DFT results

one-OH-one-H-per-dimer Si(100)-(2×1) with all OH on the same side of the row, after 3.4 nm⁻² of the OH is displaced by Cl, 1.18 nm² surface cell by r2SCAN+rVV10 (remark: from a provisional projection) => mean ICOHP of the intact back bonds to Si before the modification (surface Si bonded to 1 Cl of the added atoms) -5.37 eV, mean ICOHP of the intact back bonds to Si after the modification (surface Si bonded to 1 Cl of the added atoms) -5.31 eV
initially bare CoSi2(111), ending in a Si-Co-Si trilayer, after adsorbing 8.2 H per nm², 1.10 nm² surface cell by r2SCAN+rVV10 (remark: from a provisional projection) => mean ICOHP of the intact back bonds to Si before the modification (surface Co bonded to 1 H of the added atoms) -2.06 eV, mean ICOHP of the intact back bonds to Si after the modification (surface Co bonded to 1 H of the added atoms) -1.88 eV
amorphous SiO2 with free OH (rearranged, 2.8 HCl adsorbed per nm²), 1.45 nm² surface cell by r2SCAN+rVV10 (remark: a rebuilt layer, which a real surface needn't reach; from a provisional projection; one patch of a glass that a learned potential made) => mean ICOHP of the intact back bonds to Si before the modification (surface O bonded to 1 H of the added atoms) -8.54 eV, mean ICOHP of the intact back bonds to Si after the modification (surface O bonded to 1 H of the added atoms) -9.12 eV